First-principles data

| formula | symmetry | case | method | remark | ⁶⁹Ga quadrupole coupling constant [MHz] | Voronoi spin population of the atom [electrons] |
|---|---|---|---|---|---|---|
| GaN (gallium mononitride) | - | interstitial Rh ($\mathrm{Rh_{i}}$), charge 0, spin 1/2, about C1 symmetry, nucleus: Ga with 4 N at 1.85 to 1.95 Å, 3.52 Å from the atom with the most spin | DD-PBE0 on HSE06 geometries | - | -16.5 | 0.012 |
| beta-Ga2O3 | C2/m | Al on Ga's site next to Zn on Ga's site, charge 0, spin 1/2, on the Ga site with 4 O at a mean 1.84 Å and the Ga site with 6 O at a mean 2.00 Å, about C1 symmetry, nucleus: Ga with 6 O at 1.93 to 2.09 Å, 3.43 Å from the atom with the most spin | r2SCAN on HSE06 geometries | - | -13.6 | -0.002 |
| InGaZnO$_4$ (indium gallium zinc oxide) | P2/m | vacancy–Zn defect pair ($\mathrm{V_{O}}$–$\mathrm{Zn_{Ga}}$), Ga and Zn ordered in rows, charge 0, spin 1/2, on the O site with 2 Ga and 2 Zn at a mean 1.99 Å, about Cs symmetry, nucleus: Ga with 5 O at 1.86 to 2.17 Å, 3.35 Å from the atom with the most spin, mean of 2 alike | DD-PBE0 on HSE06 geometries | this charge is never the stable one | 10.6 | 0.002 |